DFT results

When HfO2 (phase not stated) is measured, the electron affinity is 2.5 eV. The (001) surface of monoclinic HfO2 (P21/c) (13.1 Å film) was studied in r2SCAN+D3(BJ), where its electron affinity χ equals 3.10 eV.
The neutral Te vacancy (V_Te) (next to 1 Cd and 3 Zn) in ordered Cd0.5Zn0.5Te (P3m1) (simulation box of 36 atoms) was studied in DFT-PBEsol, where its calculated largest energy gap near the Fermi level equals 1.076 eV and its calculated highest occupied to lowest unoccupied eigenvalue gap equals 1.076 eV.
Ba3CdF8 (Pm) was studied in DFT-PBEsol, where its lattice constant a equals 6.622 Å, its unit-cell parameter b equals 3.980 Å and its cell length c equals 7.541 Å.
Within MACE-MPA-0 (machine-learned potential), Pd3Pt2NiSi3 (Pm) is found to have a bulk modulus B of 184 GPa.